Computed values

[DFT-PBEsol] In2SbSe in P4/mmm, Bi substituting for In (next to 2 Sb and 4 Se), 1 in 16: density of states within about 0.4 eV of the Fermi energy = 0.336 states/eV per atom
[DFT-PBEsol] tetragonal IrCoGe4 in P4/mmm: density of states within about 0.4 eV of the Fermi energy = 0.438 states/eV per atom
[r²SCAN+SOC] trigonal TiSnPt2Se8 in P3m1, aluminum atom occupying a tin lattice site, substitution level 1/4: density of states within about 0.4 eV of the Fermi energy = 0.249 states/eV per atom
[DFT-r2SCAN] rhombohedral TaS2 in R-3m: density of states within about 0.4 eV of the Fermi energy = 0.433 states/eV per atom